calcium cyanamide (R-3m, No. 166), sodium substitutional on calcium (Na_Ca), defect formation energy minimized over growth conditions
functional: r2SCAN with HSE06 band edges
remark: further charges may be stable
defect formation energy at the valence band maximum (q = 0): 2.41 eV
defect formation energy at the valence band maximum (q = -1): 3.26 eV